At the PBEsol+DMFT level, Mo3VS8 (P-6m2, No. 187) (at 4.5 GPa) shows a maximum long-time d-shell magnetic moment in the paramagnetic phase of 0.438 μ_B, a largest unscreened (instantaneous) d-shell local moment of 1.807 μ_B and a quasiparticle mass enhancement 1/Z of 1.387.

At the PBEsol+DMFT level, WIrCoCu (F-43m, No. 216) shows a maximum long-time d-shell magnetic moment in the paramagnetic phase of 0.670 μ_B, a largest unscreened (instantaneous) d-shell local moment of 1.544 μ_B and a quasiparticle mass enhancement 1/Z of 1.793.

At the PBEsol+DMFT level, Fe3Ni (P2/m) (+2% uniaxial strain along [100]) shows a maximum long-time d-shell magnetic moment in the paramagnetic phase of 1.939 μ_B and a largest unscreened (instantaneous) d-shell local moment of 2.426 μ_B.

According to PBEsol+DMFT, Fe3Ir5 (P2/m, No. 10) has a maximum long-time d-shell magnetic moment in the paramagnetic phase of 1.398 μ_B, a largest unscreened (instantaneous) d-shell local moment of 2.217 μ_B and a quasiparticle mass enhancement 1/Z of 1.978.

At the PBEsol+DMFT level, Ba2ZrPdO6 (Fm-3m, No. 225) shows a maximum long-time d-shell magnetic moment in the paramagnetic phase of 0.000 μ_B and a largest unscreened (instantaneous) d-shell local moment of 1.101 μ_B.

According to PBEsol+DMFT, CoPd4Ni2Cu (P4mm, No. 99) has a maximum long-time d-shell magnetic moment in the paramagnetic phase of 1.849 μ_B and a largest unscreened (instantaneous) d-shell local moment of 1.980 μ_B.

At the PBEsol+DMFT level, Ti3Co2Au3 (P-62m, No. 189) (at 8 GPa) shows a maximum long-time d-shell magnetic moment in the paramagnetic phase of 0.124 μ_B, a largest unscreened (instantaneous) d-shell local moment of 1.630 μ_B and a quasiparticle mass enhancement 1/Z of 1.204.

According to PBEsol+DMFT, SrNiO3 (P63mc, No. 186) (-2.25% biaxial strain in the (11-20) plane) has a maximum long-time d-shell magnetic moment in the paramagnetic phase of 0.022 μ_B and a largest unscreened (instantaneous) d-shell local moment of 1.174 μ_B.